Simulation summary

Compound  Space group  Method  Result
hexagonal Br₃MnRb  #185  r²SCAN+U+rVV10  average on-site harmonic force constant for rubidium 15 N/m; average on-site harmonic force constant for manganese 79 N/m; average on-site harmonic force constant for bromine 53 N/m
TmCrO3  Pnma  r²SCAN+U  average on-site harmonic force constant for thulium 239 N/m; average on-site harmonic force constant for chromium 387 N/m; average on-site harmonic force constant for oxygen 219 N/m
RbInP2O7  P21/c  r2SCAN meta-GGA  average on-site harmonic force constant for rubidium 36 N/m; average on-site harmonic force constant for indium 288 N/m; average on-site harmonic force constant for phosphorus 1029 N/m; average on-site harmonic force constant for oxygen 363 N/m
rhombohedral CaMnSe₂  #166  r2SCAN meta-GGA  average on-site harmonic force constant for calcium 81 N/m; average on-site harmonic force constant for manganese 46 N/m; average on-site harmonic force constant for selenium 84 N/m
trigonal In₃Pt₂  #164  r2SCAN meta-GGA  average on-site harmonic force constant for platinum 104 N/m; average on-site harmonic force constant for indium 116 N/m
cubic CoF₃K  -  r²SCAN+U  average on-site harmonic force constant for potassium 38 N/m; average on-site harmonic force constant for cobalt 222 N/m; average on-site harmonic force constant for fluorine 91 N/m
CuGaS2  Pmn21  r2SCAN meta-GGA  average on-site harmonic force constant for copper 68 N/m; average on-site harmonic force constant for gallium 162 N/m; average on-site harmonic force constant for sulfur 158 N/m
monoclinic AlO₄V  #12  r2SCAN meta-GGA  average on-site harmonic force constant for aluminum 315 N/m; average on-site harmonic force constant for vanadium 630 N/m; average on-site harmonic force constant for oxygen 281 N/m
trigonal GeO₆SrTe  #149  r2SCAN meta-GGA  average on-site harmonic force constant for strontium 103 N/m; average on-site harmonic force constant for germanium 435 N/m; average on-site harmonic force constant for tellurium 781 N/m; average on-site harmonic force constant for oxygen 253 N/m
orthorhombic AuF₂  #71  r²SCAN+rVV10  average on-site harmonic force constant for gold 241 N/m; average on-site harmonic force constant for fluorine 91 N/m
TbCo2B2  I4/mmm  r2SCAN meta-GGA  average on-site harmonic force constant for terbium 126 N/m; average on-site harmonic force constant for cobalt 299 N/m; average on-site harmonic force constant for boron 188 N/m
monoclinic AgCuF₆Ga  #15  r2SCAN meta-GGA  average on-site harmonic force constant for silver 55 N/m; average on-site harmonic force constant for copper 224 N/m; average on-site harmonic force constant for gallium 357 N/m; average on-site harmonic force constant for fluorine 123 N/m
triclinic Ag₂AsCuO₄  #1  r2SCAN meta-GGA  average on-site harmonic force constant for silver 54 N/m; average on-site harmonic force constant for copper 132 N/m; average on-site harmonic force constant for arsenic 692 N/m; average on-site harmonic force constant for oxygen 224 N/m
orthorhombic CaO₆Pt₃  #65  r2SCAN meta-GGA  average on-site harmonic force constant for calcium 143 N/m; average on-site harmonic force constant for platinum 550 N/m; average on-site harmonic force constant for oxygen 267 N/m
CaMg2Se3  Immm  r2SCAN meta-GGA  average on-site harmonic force constant for calcium 94 N/m; average on-site harmonic force constant for magnesium 53 N/m; average on-site harmonic force constant for selenium 89 N/m
monoclinic GeO₁₂Pb₂Se₄  #14  r2SCAN meta-GGA  average on-site harmonic force constant for lead 98 N/m; average on-site harmonic force constant for germanium 389 N/m; average on-site harmonic force constant for selenium 518 N/m; average on-site harmonic force constant for oxygen 226 N/m
FeS  Cmme  r²SCAN+rVV10  average on-site harmonic force constant for iron 162 N/m; average on-site harmonic force constant for sulfur 148 N/m
NH4Gd(C2O4)2·H2O  P2/c  r²SCAN+rVV10  average on-site harmonic force constant for nitrogen 1008 N/m; average on-site harmonic force constant for hydrogen 259 N/m; average on-site harmonic force constant for gadolinium 263 N/m; average on-site harmonic force constant for carbon 879 N/m; average on-site harmonic force constant for oxygen 446 N/m
hexagonal LaSnZn  #194  r2SCAN meta-GGA  average on-site harmonic force constant for lanthanum 96 N/m; average on-site harmonic force constant for zinc 75 N/m; average on-site harmonic force constant for tin 102 N/m
monoclinic BiCa₂CrO₆  #11  r²SCAN+U  average on-site harmonic force constant for calcium 130 N/m; average on-site harmonic force constant for bismuth 498 N/m; average on-site harmonic force constant for chromium 262 N/m; average on-site harmonic force constant for oxygen 168 N/m
rhombohedral Ta₆Zn₇  #166  r2SCAN meta-GGA  average on-site harmonic force constant for tantalum 193 N/m; average on-site harmonic force constant for zinc 142 N/m
U4FeGa12  Im-3m  r2SCAN meta-GGA  average on-site harmonic force constant for uranium 184 N/m; average on-site harmonic force constant for iron 148 N/m; average on-site harmonic force constant for gallium 91 N/m
Cu2ScCrO4  P-3m1  r²SCAN+U  average on-site harmonic force constant for copper 171 N/m; average on-site harmonic force constant for scandium 283 N/m; average on-site harmonic force constant for chromium 316 N/m; average on-site harmonic force constant for oxygen 239 N/m
perovskite CrInO₃  -  r²SCAN+U  average on-site harmonic force constant for indium 231 N/m; average on-site harmonic force constant for chromium 373 N/m; average on-site harmonic force constant for oxygen 215 N/m
tetragonal AlO₄P  #82  r2SCAN meta-GGA  average on-site harmonic force constant for aluminum 477 N/m; average on-site harmonic force constant for phosphorus 1102 N/m; average on-site harmonic force constant for oxygen 415 N/m
cubic C₆Cs₂FeMgN₆  #225  r2SCAN meta-GGA  average on-site harmonic force constant for cesium 13 N/m; average on-site harmonic force constant for magnesium 157 N/m; average on-site harmonic force constant for iron 608 N/m; average on-site harmonic force constant for carbon 716 N/m; average on-site harmonic force constant for nitrogen 640 N/m
wurtzite BeO  #186  r2SCAN meta-GGA  average on-site harmonic force constant for beryllium 275 N/m; average on-site harmonic force constant for oxygen 336 N/m
monoclinic FeMo₂NaO₈  #15  r²SCAN+U  average on-site harmonic force constant for sodium 37 N/m; average on-site harmonic force constant for iron 231 N/m; average on-site harmonic force constant for molybdenum 956 N/m; average on-site harmonic force constant for oxygen 260 N/m
orthorhombic O₃VZn  #62  r²SCAN+U  average on-site harmonic force constant for zinc 132 N/m; average on-site harmonic force constant for vanadium 315 N/m; average on-site harmonic force constant for oxygen 200 N/m
dolomite C₂CaMgO₆  #148  r2SCAN meta-GGA  average on-site harmonic force constant for calcium 122 N/m; average on-site harmonic force constant for magnesium 161 N/m; average on-site harmonic force constant for carbon 919 N/m; average on-site harmonic force constant for oxygen 406 N/m
rhombohedral CaF₆Mo  #148  r²SCAN+U  average on-site harmonic force constant for calcium 145 N/m; average on-site harmonic force constant for molybdenum 607 N/m; average on-site harmonic force constant for fluorine 108 N/m
orthorhombic Cs₃NbSe₄  #62  r²SCAN+rVV10  average on-site harmonic force constant for cesium 28 N/m; average on-site harmonic force constant for niobium 362 N/m; average on-site harmonic force constant for selenium 102 N/m